Computed values

compound & symmetry & case & functional & remark & result \\
\hline
defect complex of an oxygen vacancy and an added fluorine atom near the a-HfO2/a-InGaZn4O7 heterointerface & - & 6.7 Å into the amorphous InGaZn4O7 from interface 1 & HISS & one site in one model; shallow levels aren't counted & stable charge state q for any EF in the a-InGaZn4O7 gap 1 e \\
amorphous InGaZnO4 (cooled at 270 K/ps) & - & O atom (bonded to 1 In, 1 Ga and 1 Zn; to 1 In, 1 Ga and 2 Zn without the defect; 3.70 Å from the defect) at interstitial H (charge -1; as H on metal; nearest metals Zn at 1.6 Å, Zn at 2.0 Å, In at 2.7 Å, Ga at 2.8 Å and Zn at 3.1 Å) & HSE06 on r2SCAN geometries & such values missed their lab check; a learned potential made the glass; usually not the lowest form at this charge; includes a lasting rearrangement of the glass & C_Q (e²qQ/h) of ¹⁷O 4.22 MHz \\
CrB-type ZrAl & Cmcm & r2SCAN structure, axes a < c < b & r2SCAN + Boltzmann transport with a constant relaxation time & this method missed its lab check on Hall coefficients for a constant mean free path; so anisotropic that a polycrystal's value can lie far from the mean & ordinary low-field Hall coefficient RH for B ∥ a at 295 K (negative for electrons) 11.7 ×10⁻¹⁰ m³/C; weak-field ordinary Hall coefficient at 295 K with the magnetic field along the b axis 0.530 ×10⁻¹⁰ m³/C; RH (ordinary, B → 0, B ∥ c, T = 295 K, negative if electron-like) 0.742 ×10⁻¹⁰ m³/C; direction-averaged initial slope dρ_H/dB of the ordinary Hall resistivity at 295 K (negative if electron-like) 4.31 ×10⁻¹⁰ m³/C \\
monoclinic Al7BN8 & Cm & P dopant on a B site (P_B), an ordered alloy, with the pure elements as reservoirs & r2SCAN with HSE06 band edges & not checked against measurements & formation energy for EF in the middle of the band gap 0.74 eV; most stable charge state with the Fermi level at midgap 2 e \\
Si–N bond cleavage in the silicon oxynitride cluster model Si(OSiH3)2(OH)-NHSiH3 by F⁻ in aqueous solution & - & 3 further explicit waters, etchant at 1 mol/L, associative path & ωB97M-V/C-PCM//B3LYP-D4 & this method missed its lab check & relative free energy ΔG of the adduct INT3 at 25 °C with the separated reactants as reference 43.6 kJ/mol; relative Gibbs energy of the post-reaction complex (25 °C, separated reactants as zero) 9.2 kJ/mol \\
alpha-SnO & P4/nmm & Re on Sn's site & r2SCAN+rVV10 & - & r_min(Re–O), charge state q = 0 2.02 angstrom; Re off-site displacement, q = 0 0.56 angstrom \\
bare TiN(100) & - & reaction MoO2Cl2 → MoO2Cl* + Cl* at a full inhibitor layer of pyridine (bound by pyridine → C5H4N* + ½ H2; 4.5 per nm²), less one molecule per cell,, 1.78 nm² cell, gas at 10 Pa & transition-state theory on optB88-vdW//r2SCAN+rVV10 & not checked against measurements; from a constrained structure, not a true saddle; with estimated vibrations & base-10 logarithm of the reverse rate coefficient in s⁻¹ at 400 °C 10.0 \\
SiO2 (amorphous, low density) & - & one CH4 molecule, at one cell's bottleneck, in a ring of 10 Si and 10 O atoms, centred 2.07 Å from the nearest atom of the undisturbed glass, closest contact H to O 2.31 Å & r2SCAN on r2SCAN+rVV10 geometries & not checked against measurements; the glass is a bond-switching model & permeation activation energy EP (maximum along the most favorable pathway through the glass, measured from the free gas) 1.12 eV; ETS − E_min for diffusion (TS: highest point of the easiest path through the glass, min: lowest-energy site) 1.21 eV \\
Zn/Si co-doped rocksalt Al0.75Sc0.25N with 8.33% Zn and 8.33% Si on the cation sites & - & stress-free, one quasi-random Al28Sc12Si4Zn4N48 cell & r2SCAN+rVV10 & - & cell volume divided by the number of cation sites 18.26 Å^3 \\
beta-Si3N4 & - & P dopant on a N site (P_N), 6h N site, charge +1, 1 unpaired electron, no free-carrier scattering, 1e20 defects/cm³, averaged over directions & r2SCAN + T-matrix and Boltzmann transport & this method missed its lab check on dopants that give free carriers; the defect's scattering is probably a little low; leaves out scattering by the defect's spin or reorientation; this method makes the pure crystal's conductivity far too high; a defect's relative effect may be much too large & κL reduction at 300 K 62 % \\
V_O in a-In-Ga-O (In:Ga = 1:1) & - & 180-atom sample no. 4 & HISS + transition-state theory with r2SCAN prefactors & a learned potential made the glass; not checked against measurements; corrected for the glass's own relaxation & lg(D / cm² s⁻¹) at 100 °C for q = +2 -26.9; lg(D / cm² s⁻¹) at 200 °C for q = +2 -21.2; lg(D / cm² s⁻¹) at 300 °C for q = +2 -17.5; lg(D / cm² s⁻¹) at 400 °C for q = +2 -14.9 \\
4H-SiC & - & O–Ti complex (O_C–Ti_Si), 4H polytype, charge 0, Cs symmetry, atom: the defect's O, with 2 Si and 1 Ti as neighbours & r2SCAN meta-GGA & the ground state's spin is unsure & ωE (stiffest axis, all other atoms clamped) 740 cm^-1; Einstein wavenumber along the intermediate principal axis (all other atoms fixed) 553 cm^-1; lowest principal Einstein frequency of the atom with the rest of the lattice held fixed 319 cm^-1 \\
pristine Cu(111) & - & reaction Hf(OtBu)4 → C16H35HfO4* + H* (by C-H scission; Hf(OtBu)4 = tetrakis(tert-butoxo)hafnium) at a full inhibitor layer of acetylacetone (enol) (bound by Hacac → C5H7O2* + ½ H2; 2.7 per nm²), less one molecule per cell,, 1.48 nm² cell, gas at 10 Pa & transition-state theory on rev-vdW-DF2//r2SCAN+rVV10 & not checked against measurements; the inhibitors move aside, over an unknown barrier; with estimated vibrations & log10 of the rate constant from the adsorbed state in s⁻¹ at 250 °C -1.6 \\
gas-phase reaction cyclo[CH(CH(CH3)2)CH2CH2CH(CH3)CH2CH2] → cyclo[CH(CH3)CH2CH2CHCH2CH2] + CH3CHCH3 & - & - & a collision-limit estimate on PBE0-D3(BJ) with Lindemann falloff & not checked against measurements & log10 of an upper bound on the rate constant in s⁻¹ at 300 °C, in 100 Pa of N2 -8.1 \\
one La interstitial in carbon-doped oxide (SiCOH) with a methyl-to-Si ratio of 1/3 & - & mean over cells' lowest sites & HSE06 on r2SCAN geometries & not checked against measurements; the glass is a bond-switching model & E(2+/+) - E_VBM 2.51 eV; E(+/0) - E_VBM 5.76 eV \\
acetylacetone (enol) adsorbed on Ge(100)-(2×1), with one H on each dimer atom & - & coverage 0.78 per nm², intact & RPBE-D3//r2SCAN+rVV10 & not checked against measurements & binding energy to the surface (negative if bound) -0.35 eV \\
a 6-atom Ru cluster on Co(0001) & - & lowest heaped or upright form & RPBE & - & d_min(Ru-Ru) in the cluster 2.43 angstrom; closest contact with a surface Co atom 2.42 angstrom; Bader charge transfer from the cluster to the support (positive when the cluster loses electrons) -0.30 e; sum of the Hirshfeld spin moments of the cluster atoms 1.5 μ_B; cluster adhesion energy referenced to the unrelaxed gas-phase cluster in its supported shape (positive means bound) 11.02 eV \\
bixbyite In2O3 & - & Ga–vacancy complex (Ga_In–V_In), charge 0, spin 1/2, on the In site with 6 O at a mean 2.19 Å and the In site with 6 O at a mean 2.19 Å, about C1 symmetry, nucleus: O with 4 In at 2.17 to 2.23 Å, 3.6 Å from the atom with the most spin & HSE06 hybrid DFT & - & principal component of A(¹⁷O) with the smallest absolute value -1.70 MHz; intermediate-magnitude principal value of the ¹⁷O hyperfine tensor -1.90 MHz; principal component of A(¹⁷O) with the largest absolute value -11.8 MHz; core correction A1c to the ¹⁷O Fermi-contact hyperfine coupling 2.56 MHz \\
reaction Al(CH3CH(CH2)CH3)2(CH2CHCH2)* → Al(CH3CH(CH2)CH3)(CH2CHCH2)* + CH3CH(CH2)CH3* on Al/Co-terminated CoAl(110) & - & - & RPBE//rev-vdW-DF2 & this method puts whole depositions too far uphill; a bond is so stretched that an adsorbate may be little more than its pieces; the program warned about an electronic state & ΔrE for separately adsorbed species -0.51 eV \\
O vacancy in amorphous In–Ga–Zn–O with a cation ratio In:Ga:Zn of 3:2:1 & - & 174-atom sample no. 5 & DD-PBE0 + transition-state theory with r2SCAN prefactors & a learned potential made the glass; not checked against measurements & Ea of defect diffusion in charge state +2, 100–400 °C 1.32 eV; base-10 logarithm of the diffusivity prefactor D0 in cm²/s in the +2 charge state, 100–400 °C -1.2 \\
gaseous SeS2 & - & name: selenium disulfide & binary-encounter-Bethe (BEB) theory on Hartree-Fock orbitals with an ωB97M-V threshold & not checked against measurements; its ionization threshold is unsure; spin-contaminated & kiz (Maxwellian, Te = 2 eV) 4.6e-16 m³/s; kiz (Maxwellian, Te = 3 eV) 3.4e-15 m³/s; kiz (Maxwellian, Te = 5 eV) 2e-14 m³/s; kiz (Maxwellian, Te = 10 eV) 9e-14 m³/s \\
antimony cluster (n = 6) on a monolayer MoS2 support & - & lowest form found, unreacted with the surface & r2SCAN+rVV10 & this method missed its lab check & binding energy per atom relative to isolated adatoms (positive = bound) 2.09 eV; E_(N−1) + E1 − EN (adsorbed clusters and isolated adatom) 2.58 eV; energy released per atom on forming the adsorbed cluster from free gas-phase atoms (positive if exothermic) 2.36 eV; energy to split into supported clusters of 4 and 2 atoms 1.35 eV; energy to split into supported clusters of 3 and 3 atoms 2.52 eV \\
amorphous Al2O3 surface with an OH density of 7.2 nm⁻² & - & reaction CHO2* + H* → HCOOH at a full inhibitor layer of HCOOH (bound by HCOOH + OH* → CHO2* + H2O; 4.5 per nm²), 1.11 nm² cell & transition-state theory on r2SCAN+rVV10 & this method missed its lab check on layers' densities and losses; one patch of a glass that a learned potential made; other bonds change too; the slab has a lower form & common logarithm of k_des in s⁻¹ for the volatile product at 250 °C 12.5 \\
pristine Ru(0001) & - & reaction HfCp(NMe2)3 → C11H22HfN3* + H* (by C-H scission; HfCp(NMe2)3 = (cyclopentadienyl)tris(dimethylamido)hafnium) at a full inhibitor layer of trimethoxy(propyl)silane (bound by Si(nPr)(OMe)3 → SiC6H15O3* + ½ H2; 1.9 per nm²), 1.57 nm² cell, gas at 10 Pa & transition-state theory on rev-vdW-DF2//r2SCAN+rVV10 & not checked against measurements; an unconfirmed saddle; the inhibitors move aside, over an unknown barrier; with estimated vibrations & Arrhenius activation energy of the surface reaction starting from the adsorbed state at 250 °C 1.66 eV; log10 of the rate constant from the adsorbed state in s⁻¹ at 250 °C -7.7; base-10 logarithm of the reverse rate coefficient in s⁻¹ at 250 °C 8.3; decadic logarithm of the reaction probability per incident molecule at 250 °C -21.5 \\